BaTa2O6 (space group C2/m, monoclinic)
functional: MACE-MPA-0 (machine-learned potential)
ΔEf: -3.15 eV/atom

Mg2CdZnTe4 (space group C2, monoclinic)
functional: PBEsol+D3
ΔEf: -0.49 eV/atom

Cd3HgS2Se2 (space group R3m, rhombohedral)
functional: DFT-HSE06
ΔEf: -0.61 eV/atom

TaSn2 (space group Fddd)
functional: vdW-DF-cx
remark: doubtful: it includes the strain energy of another functional's geometry
ΔEf: -0.03 eV/atom

ordered Hf0.25Zr0.75Si2 (space group P-1, triclinic)
functional: DFT-HSE06
remark: doubtful: it includes the strain energy of another functional's geometry
ΔEf: -0.68 eV/atom

C20H10F8O4 (space group P-1, triclinic)
functional: rVV10
ΔEf: -0.59 eV/atom

Sb5Ga2P6As (space group R3m, rhombohedral)
functional: DFT-PBEsol
ΔEf: 0.13 eV/atom

MnFe5CoGe (space group P2/m), P2/m order with 29% unlike pairs
functional: DFT-PBEsol
ΔEf: -0.04 eV/atom